Simulation summary

With HSE06, we obtain for Si substituting for Sb (SiSb) in K₂TlSbCl₆ in R3, no. 146 (1-in-4 replacement) a calculated widest gap in the density of states around E_F of 1.398 eV and a calculated energy separation between the highest filled and lowest empty states of 0.000 eV.